| crystal | case | theory | remark | result |
|---|---|---|---|---|
| Ruddlesden-Popper Ba4Ti3O10 | stress-free, space group Fmm2 | r2SCAN+rVV10 | not checked against measurements | share of O in the valence band edge 0.98; share of Ti in the conduction band edge 0.90; share of O in the conduction band edge 0.09 |
| anatase TiO2 co-doped with 1 Zn substituting for Ti and 2 interstitial H per 16 formula units | lowest-energy configuration found, zero stress, space group P1 | r2SCAN+rVV10 | not checked against measurements | share of O in the valence band edge 0.84; share of Zn in the valence band edge 0.11; share of Ti in the valence band edge 0.05; share of Ti in the conduction band edge 0.98 |
| (La, Sc) co-substituted perovskite CaTiO3 (4 La on Ca sites and 4 Sc on Ti sites per 8 formula units) | stress-free P1 structure, one SQS configuration | r2SCAN+rVV10 | not checked against measurements | share of O in the valence band edge 0.95; share of Ti in the conduction band edge 0.86; share of O in the conduction band edge 0.06 |
| perovskite CaTiO3 with 4 K for Ca and 4 Nb for Ti in 8 formula units | one quasi-random cell, stress-free, space group P1 | r2SCAN+rVV10 | not checked against measurements | share of O in the valence band edge 0.98; share of Nb in the conduction band edge 0.59; share of Ti in the conduction band edge 0.32; share of O in the conduction band edge 0.07 |
| Sr-deficient perovskite SrZrO3 with 1 Sr-site vacancy and 2 Sr-site Nd per 8 f.u. | cell relaxed to zero stress, most favorable configuration found, in space group Pm | r2SCAN+rVV10 | not checked against measurements; 4f levels left out | share of O in the valence band edge 0.96; share of Zr in the conduction band edge 0.82; share of O in the conduction band edge 0.08; share of Sr in the conduction band edge 0.08 |
| anatase TiO2 with 1 Er for Ti and 1 interstitial H in 16 formula units | lowest arrangement found, stress-free, space group Pm | r2SCAN+rVV10 | not checked against measurements; 4f levels left out | share of O in the valence band edge 0.96; share of Ti in the conduction band edge 0.97 |
| anatase TiO2:Ga,Sb (1 Ga and 1 Sb at Ti sites, 16-formula-unit cell) | cell relaxed to zero stress, most favorable configuration found, in space group Pm | r2SCAN+rVV10 | not checked against measurements | share of O in the valence band edge 0.96; share of Ti in the conduction band edge 0.97 |
| Sr-site co-substituted SrZrO3 perovskite (1 La + 1 Li, 8-f.u. cell) | cell relaxed to zero stress, most favorable configuration found, in space group Pm | r2SCAN+rVV10 | not checked against measurements | share of O in the valence band edge 0.95; share of Zr in the conduction band edge 0.83; share of Sr in the conduction band edge 0.09; share of O in the conduction band edge 0.07 |
| anatase TiO2:Zn,Sb (1 Zn and 2 Sb at Ti sites, 16-formula-unit cell) | lowest-energy configuration found, zero stress, space group C2 | r2SCAN+rVV10 | not checked against measurements | share of O in the valence band edge 0.77; share of Zn in the valence band edge 0.17; share of Ti in the valence band edge 0.06; share of Ti in the conduction band edge 0.97 |